DFT results

Calculations on Ca3ZnO (Pm-3m) (+2% biaxial strain in the (110) plane) with MACE-MPA-0 (machine-learned potential) yield a total energy per atom referenced to zero strain of 5.569 meV/atom and a mean in-plane normal stress in the tension-positive convention of 1.908 GPa.
With DFT (PBEsol), we obtain for CoNi$_{3}$Cu$_{2}$ (P3m1) (+2.4% [11$\bar{2}$0] uniaxial strain, lateral dimensions fixed) (remark: doubtful) a total energy per atom referenced to zero strain of 6.406 meV/atom.
With PET-OMat-S (machine-learned potential), we obtain for Heusler TaCo$_{2}$Al (-1% isotropic strain within the (001) plane) a total energy per atom referenced to zero strain of 2.171 meV/atom and a mean in-plane normal stress in the tension-positive convention of -2.341 GPa.
With DFT (PBEsol), we obtain for ordered Si$_{0.2}$Ge$_{0.8}$ (R$\bar{3}$m) (+2% (11$\bar{2}$0) biaxial strain, out-of-plane dimension fixed) a total energy per atom referenced to zero strain of 9.201 meV/atom and a mean in-plane normal stress in the tension-positive convention of 3.349 GPa.
Calculations on pyrochlore Sc2Si2O7 (Fd-3m) (+2.25% shear strain between [001] and [110]) with DFT (PBEsol) yield a total energy per atom referenced to zero strain of 2.024 meV/atom and a shear stress component of 3.192 GPa.
With r2SCAN meta-GGA, we obtain for B20 CoSi (P2$_{1}$3) (-1% uniaxial deformation along [111]) a total energy per atom referenced to zero strain of 1.199 meV/atom and an axial stress under uniaxial loading (tensile positive) of -3.540 GPa.
Calculations on HfZr$_{5}$C$_{3}$N$_{3}$ (Cm) (-1.2% isotropic strain within the (001) plane) with PET-MAD-S 1.6 (machine-learned potential) yield a total energy per atom referenced to zero strain of 5.369 meV/atom and a mean in-plane normal stress in the tension-positive convention of -5.835 GPa.
Calculations on wurtzite GaAs (P63mc) (+3% biaxial strain in the (11-20) plane, other dimensions held) with DFT-LDA yield a total energy per atom referenced to zero strain of 20.90 meV/atom and a mean in-plane normal stress in the tension-positive convention of 4.604 GPa.
With DFT (PBEsol), we obtain for Sr$_{3}$Sb$_{2}$P (P$\bar{6}$2m) (+3.6% [1$\bar{1}$00]/[11$\bar{2}$0] shear strain) a total energy per atom referenced to zero strain of 2.242 meV/atom and a shear stress component of 0.614 GPa.
Calculations on rhombohedral Bi$_{2}$Se$_{3}$ (R$\bar{3}$m) (+1% [11$\bar{2}$0] uniaxial strain, lateral dimensions fixed) with PET-OMat-S+D3(BJ) (machine-learned potential) yield a total energy per atom referenced to zero strain of 0.732 meV/atom and an axial stress under uniaxial loading (tensile positive) of 0.800 GPa.
With r2SCAN meta-GGA, we obtain for Hf$_{2}$CoSi$_{2}$ (C2/m) (+3% isotropic strain within the (001) plane) (remark: doubtful) a total energy per atom referenced to zero strain of 29.99 meV/atom.
Calculations on B2 NiMn (Pm-3m) (+2% uniaxial strain along [001], other dimensions held) with MEAM (force field) yield a total energy per atom referenced to zero strain of 1.289 meV/atom and an axial stress under uniaxial loading (tensile positive) of 1.643 GPa.
With PET-MAD-S 1.6 (machine-learned potential), we obtain for YRuIr (Imma) (-2.4% isotropic strain within the (001) plane) a total energy per atom referenced to zero strain of 13.41 meV/atom and a mean in-plane normal stress in the tension-positive convention of -5.358 GPa.
With DFT (PBEsol), we obtain for Ba$_{2}$Ge$_{2}$AsP$_{3}$ (C2) (-1.6% uniaxial deformation along [001]) a total energy per atom referenced to zero strain of 1.526 meV/atom and an axial stress under uniaxial loading (tensile positive) of -1.157 GPa.
With HSE06 hybrid DFT, we obtain for Y3Cu4Ge4 (Immm) (-1.5% uniaxial strain along [001]) a total energy per atom referenced to zero strain of 2.478 meV/atom and an axial stress under uniaxial loading (tensile positive) of -3.082 GPa.
With MACE-MPA-0 (machine-learned potential), we obtain for Ba1 Ni1 O2 (#63) (+0.8% biaxial strain in the (100) plane) a total energy per atom referenced to zero strain of 1.106 meV/atom and a mean in-plane normal stress in the tension-positive convention of 1.306 GPa.
Calculations on VCoGe2 (P4/nmm) (+1% biaxial strain in the (001) plane, other dimensions held) with SevenNet-l3i5 (machine-learned potential) yield a total energy per atom referenced to zero strain of 2.537 meV/atom and a mean in-plane normal stress in the tension-positive convention of 2.818 GPa.
With MACE-MPA-0 (machine-learned potential), we obtain for LaY3Ge2Mo2O16 (C2) (-1.5% biaxial strain in the (010) plane) a total energy per atom referenced to zero strain of 5.094 meV/atom and a mean in-plane normal stress in the tension-positive convention of -4.342 GPa.
Calculations on hcp Cu (P6$_{3}$/mmc) (+4.5% isotropic strain within the (0001) plane) with ADP (force field) yield a total energy per atom referenced to zero strain of 33.82 meV/atom and a mean in-plane normal stress in the tension-positive convention of 9.313 GPa.
With MACE-MPA-0 (machine-learned potential), we obtain for CrSi (P21/c) (-3% uniaxial strain along [100]) a total energy per atom referenced to zero strain of 7.152 meV/atom and an axial stress under uniaxial loading (tensile positive) of -5.974 GPa.
With MACE-MPA-0 (machine-learned potential), we obtain for O3-LiCrO$_{2}$ (+0.8% uniaxial deformation along [0001]) (remark: not the ground state) a total energy per atom referenced to zero strain of 0.337 meV/atom and an axial stress under uniaxial loading (tensile positive) of 1.490 GPa.
Calculations on BaLaCuS2Se (Cmcm) (-1.5% biaxial strain in the (100) plane) with DFT (PBEsol) yield a total energy per atom referenced to zero strain of 3.593 meV/atom and a mean in-plane normal stress in the tension-positive convention of -1.376 GPa.
With Tersoff (force field), we obtain for wurtzite ZnO (P6$_{3}$mc) (-1.2% isotropic strain within the (10$\bar{1}$0) plane) a total energy per atom referenced to zero strain of 1.939 meV/atom and a mean in-plane normal stress in the tension-positive convention of -2.122 GPa.
Calculations on infinite-layer LaNiO$_{2}$ (+2.4% uniaxial deformation along [001]) with DFT (PBEsol) (remark: doubtful) yield a total energy per atom referenced to zero strain of 5.001 meV/atom and an axial stress under uniaxial loading (tensile positive) of 5.280 GPa.